R-3m KHoS2(0001) on R3m InSe(0001); r2SCAN+rVV10 with HSE06 band edges (remark: 4f levels left out); VBO (KHoS2 − InSe): 1.30 eV; CBO (KHoS2 − InSe): 3.36 eV
defect chalcopyrite ZnAl2Se4(100)/monoclinic InGa3N4(010) [wurtzite (11-20)] heterostructure; r2SCAN+rVV10 with HSE06 band edges; VBO (ZnAl2Se4 − InGa3N4): -0.657 eV; CBO (ZnAl2Se4 − InGa3N4): 0.385 eV
tetragonal AgLaOS(001)/tetragonal BaTiO3(100) heterostructure, fit 2; r2SCAN+rVV10 with HSE06 band edges; VBO (AgLaOS − BaTiO3): 1.36 eV; CBO (AgLaOS − BaTiO3): 0.471 eV
monoclinic LaTaO4(001)/orthorhombic perovskite YScO3(100) heterostructure, fit 3; r2SCAN+rVV10 with HSE06 band edges; VBO (LaTaO4 − YScO3): 0.607 eV; CBO (LaTaO4 − YScO3): -0.697 eV
rhombohedral LaAlO3(10-11)/α-GaGeTe(0001) heterostructure, fit 2; r2SCAN+rVV10 with HSE06 band edges; VBO (LaAlO3 − GaGeTe): -2.40 eV; CBO (LaAlO3 − GaGeTe): 2.04 eV
trigonal HfSe2(0001)/monoclinic LaNbO4(110) heterostructure; r2SCAN+rVV10 with HSE06 band edges; VBO (HfSe2 − LaNbO4): 0.233 eV; CBO (HfSe2 − LaNbO4): -4.03 eV
I4mm BaSrTi2O6(110) [perovskite (100)] on F-43m AlP(100), fit 2; r2SCAN+rVV10 with HSE06 band edges; VBO (BaSrTi2O6 − AlP): -1.79 eV; CBO (BaSrTi2O6 − AlP): -0.747 eV
cubic Xe(100)/orthorhombic P(010) heterostructure; r2SCAN+rVV10 with HSE06 band edges; VBO (Xe − P): -3.36 eV; CBO (Xe − P): 3.22 eV
orthorhombic SrHfO3(010)/orthorhombic YCuS2(100) heterostructure; r2SCAN+rVV10 with HSE06 band edges; VBO (SrHfO3 − YCuS2): -2.80 eV; CBO (SrHfO3 − YCuS2): 0.290 eV
orthorhombic MoO3(100)/tetragonal InGaP2(100) [zincblende (110)] heterostructure; r2SCAN+rVV10 with HSE06 band edges; VBO (MoO3 − InGaP2): -2.95 eV; CBO (MoO3 − InGaP2): -1.53 eV
cubic LaAlO3(100)/anticotunnite Cs2S(100) heterostructure; r2SCAN+rVV10 with HSE06 band edges; VBO (LaAlO3 − Cs2S): -1.01 eV; CBO (LaAlO3 − Cs2S): 0.640 eV
orthorhombic Na2PtO2(010)/tetragonal SnO2(100) heterostructure; r2SCAN+rVV10 with HSE06 band edges; VBO (Na2PtO2 − SnO2): 2.43 eV; CBO (Na2PtO2 − SnO2): 2.76 eV
Cmc21 Ag5SbS4(010) on P63/mmc BaAgP(11-20); r2SCAN+rVV10 with HSE06 band edges; VBO (Ag5SbS4 − BaAgP): -1.14 eV; CBO (Ag5SbS4 − BaAgP): -0.399 eV
C2/c Y2MoO6(010) on P-43m Cu3VS4(110); r2SCAN+rVV10 with HSE06 band edges; VBO (Y2MoO6 − Cu3VS4): -2.37 eV; CBO (Y2MoO6 − Cu3VS4): -1.04 eV
cubic ZrO2(110)/cubic YNiBi(110) heterostructure; r2SCAN+rVV10 with HSE06 band edges; VBO (ZrO2 − YNiBi): -4.42 eV; CBO (ZrO2 − YNiBi): 0.358 eV
F-43m ZnS(110) on Cmc21 Al4CO4(110); r2SCAN+rVV10 with HSE06 band edges; VBO (ZnS − Al4CO4): 0.474 eV; CBO (ZnS − Al4CO4): -1.33 eV